Calculated properties

Crystal  Space group  Case  observed  Method  Result
O9Sr3Ti2Zr  #164  -  -  rigid-ion Morse (force field)  shear modulus (Hill average) 92.41 GPa; Young's modulus (Hill average) 234.8 GPa; elastic constant C11 297.7 GPa; elastic constant C12 110.1 GPa; elastic constant C13 102.4 GPa; elastic constant C33 307.3 GPa
PbSe2Sn  #166  -  -  PET-OMat-S (machine-learned potential)  shear modulus (Hill average) 23.01 GPa; Young's modulus (Hill average) 59.16 GPa; elastic constant C11 74.90 GPa; elastic constant C12 24.64 GPa; elastic constant C13 37.75 GPa; elastic constant C33 63.68 GPa
InZrCN  P4/mmm  -  -  SevenNet-0 (machine-learned potential)  shear modulus (Hill average) 101.5 GPa; Young's modulus (Hill average) 261.9 GPa; elastic constant C11 342.6 GPa; elastic constant C12 134.1 GPa; elastic constant C13 124.5 GPa; elastic constant C33 420.9 GPa
Ge3Nb3Ti2  #193  -  -  PET-OMat-S (machine-learned potential)  shear modulus (Hill average) 37.22 GPa; Young's modulus (Hill average) 103.5 GPa; elastic constant C11 236.9 GPa; elastic constant C12 197.2 GPa; elastic constant C13 59.15 GPa; elastic constant C33 321.1 GPa
tetragonal lanthanum oxide fluoride  -  -  -  PET-OMAD-S+D3(BJ) (machine-learned potential)  shear modulus (Hill average) 68.44 GPa; Young's modulus (Hill average) 170.8 GPa; energy relative to the R-3m structure 30.64 meV/atom; Poisson's ratio (Hill average) 0.248; longitudinal speed of sound in a polycrystal 5.891 km/s; transverse speed of sound in a polycrystal 3.410 km/s
N8NbZr7  #12  -  -  SevenNet-l3i5 (machine-learned potential)  shear modulus (Hill average) 115.8 GPa; Young's modulus (Hill average) 301.0 GPa; Poisson's ratio (Hill average) 0.300; longitudinal speed of sound in a polycrystal 7.492 km/s; transverse speed of sound in a polycrystal 4.003 km/s; elastic Debye temperature 579.6 K
Ca2Cl3PSn  #123  -  -  PET-MAD-S 1.6 (machine-learned potential)  shear modulus (Hill average) 20.95 GPa; Young's modulus (Hill average) 54.01 GPa; elastic constant C11 90.20 GPa; elastic constant C12 15.01 GPa; elastic constant C13 16.98 GPa; elastic constant C33 107.6 GPa
AgCu3Ni2Sn2  Pm  -  -  SevenNet-l3i5 (machine-learned potential)  shear modulus (Hill average) 24.74 GPa; Young's modulus (Hill average) 69.38 GPa; Poisson's ratio (Hill average) 0.402; longitudinal speed of sound in a polycrystal 4.048 km/s; transverse speed of sound in a polycrystal 1.637 km/s; elastic Debye temperature 225.3 K
Sn3STe2  P-3m1  on the lattice of Pb3STe2  -  SevenNet-l3i5 (machine-learned potential)  shear modulus (Hill average) 15.60 GPa; Young's modulus (Hill average) 39.48 GPa; elastic constant C11 45.30 GPa; elastic constant C12 21.01 GPa; elastic constant C13 18.51 GPa; elastic constant C33 45.78 GPa
Co3Ni2Si10  C2/m  -  -  GFN1-xTB (tight binding)  shear modulus (Hill average) 34.53 GPa; Young's modulus (Hill average) 95.42 GPa; Poisson's ratio (Hill average) 0.382; longitudinal speed of sound in a polycrystal 6.314 km/s; transverse speed of sound in a polycrystal 2.762 km/s; elastic Debye temperature 384.7 K
Se (elemental selenium)  #152  -  Se (amorphous): shear modulus 3.74 GPa (glass, listed for glass transition range), Young's modulus 10 GPa  LDA  shear modulus (Hill average) 25.77 GPa; Young's modulus (Hill average) 63.61 GPa; elastic constant C11 53.66 GPa; elastic constant C12 15.57 GPa; elastic constant C13 37.64 GPa
Cu (copper)  -  -  shear modulus 48.3 GPa (293 K, isotropic aggregate), Young's modulus 124 GPa (fcc), C11 168 GPa (single crystal, 300 K), C12 121.4 GPa (fcc), C44 75.7 GPa (fcc), Poisson's ratio 0.34 (fcc, 298 K)  GFN1-xTB (tight binding)  shear modulus (Hill average) 18.26 GPa; Young's modulus (Hill average) 50.51 GPa; elastic constant C11 86.93 GPa; elastic constant C12 64.78 GPa; elastic constant C44 25.51 GPa; Poisson's ratio (Hill average) 0.383
Al2SiO5  C2/c  -  Al2SiO5 (sillimanite, Pnma): shear modulus 91.5 GPa (single crystal, 298 K, isotropic aggregate value), Young's modulus 235.9 GPa  PBEsol  shear modulus (Hill average) 145.0 GPa; Young's modulus (Hill average) 362.1 GPa; energy relative to the P-1 structure 53.25 meV/atom
HgMg2SeTe2  #119  -  -  PET-OMAD-S (machine-learned potential)  shear modulus (Hill average) 10.86 GPa; Young's modulus (Hill average) 29.84 GPa; elastic constant C11 58.51 GPa; elastic constant C12 27.55 GPa; elastic constant C13 35.43 GPa; elastic constant C33 42.41 GPa
CN3Ti4  #164  -  -  MACE-MPA-0 (machine-learned potential)  shear modulus (Hill average) 159.5 GPa; Young's modulus (Hill average) 400.3 GPa; elastic constant C11 521.7 GPa; elastic constant C12 141.9 GPa; elastic constant C13 145.6 GPa; elastic constant C33 542.3 GPa
BiGa3N4  #6  -  -  PET-MAD-S 1.6 (machine-learned potential)  shear modulus (Hill average) 32.12 GPa; Young's modulus (Hill average) 89.72 GPa; Poisson's ratio (Hill average) 0.397; longitudinal speed of sound in a polycrystal 5.029 km/s; transverse speed of sound in a polycrystal 2.082 km/s; elastic Debye temperature 296.1 K